We ran PET-OMat-S (machine-learned potential) on ZnGaAlO4 in R3m, No. 160 (+1.12% shear strain between [11-20] and [1-100]) and found that its strain energy is 0.223 meV atom⁻¹ and its τ is 0.557 GPa.

We ran PET-MAD-S 1.6 (machine-learned potential) on WRu3O8 in Pmmm, No. 47 (+1% biaxial strain in the (001) plane, other dimensions held) and found that its strain energy is 4.260 meV atom⁻¹ and its mean in-plane stress σ∥ (positive = tensile) is 6.225 GPa.

When KSn4P3O12 in R3c, No. 161 (+2.4% biaxial strain in the (0001) plane, other dimensions held) is calculated with SevenNet-l3i5 (machine-learned potential) (remark: doubtful: this method may have relaxed the cell to another structure than the given one), the strain energy is 1.867 meV atom⁻¹ and the mean in-plane stress σ∥ (positive = tensile) is 0.592 GPa.

When InGaAl2N4 in I-42m, No. 121 (+2.25% shear strain between [100] and [001]) is calculated with MACE-MPA-0 (machine-learned potential), the strain energy is 2.762 meV atom⁻¹ and the τ is 3.259 GPa.

We ran PET-OMat-S (machine-learned potential) on TiFeO4 in C222 (-1.5% uniaxial strain along [110]) and found that its strain energy is 1.062 meV atom⁻¹ and its uniaxial normal stress (compression negative) is -1.912 GPa.

When Ga2AlP3 in P3m1, No. 156 (+0.5% biaxial strain in the (11-20) plane) is calculated with PBE, the strain energy is 0.495 meV atom⁻¹ and the mean in-plane stress σ∥ (positive = tensile) is 0.860 GPa.

We ran PET-OMat-S (machine-learned potential) on Rb4NCl in C2/m, No. 12 (-1.2% biaxial strain in the (001) plane) (remark: doubtful: it relaxed to a cell whose proportions differ from the given one's by over 8%) and found that its strain energy is 0.271 meV atom⁻¹ and its mean in-plane stress σ∥ (positive = tensile) is -0.065 GPa.

When HfZrNbN3 in I4mm, No. 107 (-1% biaxial strain in the (110) plane) is calculated with r2SCAN, the strain energy is 5.124 meV atom⁻¹ and the mean in-plane stress σ∥ (positive = tensile) is -6.961 GPa.

When zirconia (ZrO2) in P42/nmc, No. 137 (+0.5% uniaxial strain along [110]) is calculated with PET-OMat-S (machine-learned potential), the strain energy is 0.334 meV atom⁻¹ and the uniaxial normal stress (compression negative) is 1.888 GPa.

When WMoS2Se2 in P-6m2, No. 187 (-4.5% biaxial strain in the (0001) plane) is calculated with PBE+D3(BJ), the strain energy is 67.98 meV atom⁻¹ and the mean in-plane stress σ∥ (positive = tensile) is -13.99 GPa.

When Ge9Si in R3m, No. 160 (-2% uniaxial strain along [11-20]) is calculated with GFN1-xTB (tight binding), the strain energy is 2.967 meV atom⁻¹ and the uniaxial normal stress (compression negative) is -1.991 GPa.

When beta-tridymite silica in P63/mmc, No. 194 (+1.6% biaxial strain in the (10-10) plane, other dimensions held) is calculated with BKS (force field), the strain energy is 10.08 meV atom⁻¹ and the mean in-plane stress σ∥ (positive = tensile) is 5.794 GPa.

We ran MACE-MPA-0 (machine-learned potential) on Fe4GeSi3 in R3 (+1% biaxial strain in the (0001) plane) and found that its strain energy is 2.573 meV atom⁻¹ and its mean in-plane stress σ∥ (positive = tensile) is 3.585 GPa.

We ran PBEsol on SnGe3Si2N8 in Pm, No. 6 (+2.4% uniaxial strain along [100]) and found that its strain energy is 3.307 meV atom⁻¹ and its uniaxial normal stress (compression negative) is 3.947 GPa.

When In2GaAl2P5 in R3m, No. 160 (+3.6% uniaxial strain along [1-100], other dimensions held) is calculated with SevenNet-l3i5 (machine-learned potential), the strain energy is 10.48 meV atom⁻¹ and the uniaxial normal stress (compression negative) is 4.059 GPa.

We ran CHGNet 0.3.0 (machine-learned potential) on Hf3VO8 in C2/m, No. 12 (+2% uniaxial strain along [010]) and found that its strain energy is 3.695 meV atom⁻¹ and its uniaxial normal stress (compression negative) is 4.893 GPa.